First-principles data

Compound, Space group, System, Theory, Remark, Result
WAlO4, P21/c, "(001) surface, 10.0 Å film", DFT (LDA), doubtful: it includes the strain energy of another functional's geometry, surface energy 1.84 J/m2
Ti2Pt2NiCuZn2, P-4m2, "neutral Zn vacancy, 32-atom cell, from the pure elements", DFT-HSE06, doubtful: it includes the strain energy of another functional's geometry, formation energy 2.03 eV
(100)-oriented LaMnRuP₂ surface, #119, slab thickness = 4.0 Å, DFT-HSE06, -, calculated band gap 0.00 eV
PdNb2Se6, C2/m, "neutral Se vacancy (site 2 of 3), 27-atom cell", HISS, -, density of states within about 0.4 eV of the Fermi level 0.148 states/eV per atom
Rb3IrO4, I4/mmm, "Pt substituting for Ir, 1 in 4", vdW-DF2, doubtful: it includes the strain energy of another functional's geometry, substitution energy 1.34 eV
La₃Zn₂Ga, #123, "substitutional Li on the Zn site, 1 out of 8", DFT-HSE06, doubtful, substitution energy 0.55 eV
(100)-oriented Ni₃Si surface, #139, slab thickness = 7.0 Å, DFT-PBEsol, -, density of states within about 0.2 eV of the Fermi level 1.073 states/eV per atom
Ba₃SiO₅, #140, "substitutional Nb on the Si site, 1 out of 4", r2SCAN+rVV10, -, calculated widest gap near the Fermi level 2.728 eV; calculated gap between filled and empty levels 0.000 eV
(100)-oriented AgAl surface, #12, slab thickness = 4.1 Å, HSEsol, -, calculated band gap 0.00 eV
La₂Pd₄Sb₃As, #115, "neutral missing La atom, 30-atom cell, μ_i = μ_i(pure element)", MS1, doubtful: it includes the strain energy of another functional's geometry, formation energy 4.43 eV
BaPbZr₂O₆, #8, "substitutional H on the O site (site 4 of 4), 1 out of 18", DFT-r2SCAN, -, lattice constant a 5.926 Å; lattice constant b 5.901 Å; lattice constant c 8.387 Å; mean distance from the doped site to its 2 nearest neighbours 2.261 Å; change in volume per atom -0.812 %
MgZrCo₄, #216, "neutral Zr-on-Co antisite, 24-atom cell, μ_i = μ_i(pure element)", vdW-DF2, doubtful: it includes the strain energy of another functional's geometry, formation energy 1.89 eV
EuPtGe₃, #107, -, DFT-PBEsol, -, largest spin moment on one atom 6.758 μB
Zr₃CuAl₃Ge₂, #189, "substitutional Si on the Ge site, 1 out of 6", DFT-r2SCAN, -, lattice constant a 6.795 Å; lattice constant c 3.818 Å; mean distance from the doped site to its 9 nearest neighbours 2.739 Å; change in volume per atom -0.420 %
(010)-oriented AgZnGaS₃ surface, #8, slab thickness = 5.7 Å, DFT-PBEsol, -, ionization energy 5.87 eV
Nb₃VO₁₀, #6, -, DFT-PBEsol, doubtful: it includes the strain energy of another functional's geometry, formation energy -2.56 eV/atom